Calculations on Tl<sub>3</sub>AmS<sub>3</sub> (space group P2<sub>1</sub>/m, #11) with r2SCAN+rVV10 yield a N(E<sub>F</sub>) including spin-orbit coupling of 0.43 per eV per atom.
Calculations on Sc<sub>2</sub>PtCu<sub>2</sub> (space group Immm, #71) with DFT-r2SCAN yield a G-modulus of 34.7 GPa, a Young's modulus of 95.0 GPa, a ν of 0.37, a density ρ of 8.31 g/cm^3, a bulk modulus −V(∂P/∂V) of 118 GPa and an A<sub>U</sub> of 2.4.
With r2SCAN+rVV10, we obtain for C<sub>17</sub>H<sub>9</sub>ClN<sub>2</sub>O<sub>2</sub> (space group P-1, #2) an effective mass of electrons at an angle of 2° to the crystallographic b axis of 3.4 m_e and a conduction-band effective mass 3° off the bc-plane normal of 26 m_e.
Calculations on Ti<sub>5</sub>Co<sub>6</sub>Pd (space group Cmmm, #65) with DFT-r2SCAN yield a formation energy of -0.34 eV per atom.
Calculations on C<sub>16</sub>H<sub>18</sub>N<sub>4</sub>S<sub>2</sub> (space group P2<sub>1</sub>/c, #14) with r2SCAN+rVV10 yield an electron occupation of the 3p subshell per sulfur atom of 4.4 and an occupied S 3p band center relative to the valence band maximum of -1.43 eV.
Calculations on LaRh<sub>6</sub>Ge<sub>3</sub>Sb (space group P-6m2, #187) with DFT-r2SCAN yield a real part ε<sub>1</sub> of the complex permittivity for 633 nm light of 2.7 and an imaginary relative permittivity (2nk) at 633 nm of 20.
Calculations on MnRhIrAl (space group F-43m, #216) with DFT-r2SCAN yield an absolute value of the spin moment μ<sub>S</sub> at the Mn site (SOC included) of 3.80 μB and an absolute value of the spin moment μ<sub>S</sub> at the Rh site (SOC included) of 0.21 μB.
With DFT-r2SCAN, we obtain for HfAgZn<sub>14</sub> (space group Amm2, #38) a volume-specific absorption cross-section σ<sub>abs</sub>/V of a small sphere in H₂O (400–700 nm) of 8.2 μm²/μm³ and a volume-specific absorption cross-section σ<sub>abs</sub>/V of a small sphere in H₂O (700–1350 nm) of 2.7 μm²/μm³.
Calculations on Zr2Pt3Al5 (space group Cmc21) with DFT-r2SCAN yield a calculated band-gap energy of 0.00 eV.
With DFT-r2SCAN, we obtain for Sc2Cr4Al3C3 (space group C2/c) a D(E<sub>F</sub>) of 0.30 per eV per atom.
With DFT-r2SCAN, we obtain for ZrRuZn2 (space group Pmmn) a D(E<sub>F</sub>) of 0.54 per eV per atom.
Calculations on KSnVSe4 (space group Pm) with r2SCAN+rVV10 yield a formation energy of -0.90 eV per atom.